With r2SCAN+rVV10, we obtain for Zn/Si co-substituted wurtzite Al0.75Sc0.25N with cation-site fractions of 4.17% Zn and 4.17% Si (fully relaxed Al32Sc12Si2Zn2N48 supercell, one special quasi-random structure) a mean Z* of Zn normal to the c axis of 1.79 e, a mean Z*∥(Zn), parallel to c of 1.91 e, a mean Z* of N normal to the c axis of -2.70 e and a mean Z*∥(N), parallel to c of -2.86 e.
With r2SCAN meta-GGA, we obtain for B on Si's site in HfSiO4 [I41/amd] (charge -1, D2d symmetry, atom: the defect's B, with 4 O as neighbours) a largest eigenvalue of the on-site force-constant matrix (all other atoms held fixed) of 25.5 eV/Å², an on-site IFC (intermediate axis, other atoms fixed) of 20.9 eV/Å² and a self-force constant along the softest principal axis with the rest of the lattice frozen of 20.7 eV/Å².